Calculated properties

r²SCAN predicts that ScIrGe [Pnma] has a calculated band gap of 0.0 eV.
r²SCAN predicts that Al4C6Zr3 [R-3m, No. 166] has a root-mean-square Fermi velocity of 4.48 10⁵ m/s.